## WC-type MoC
r2SCAN results
atomic volume: 10 Å³/atom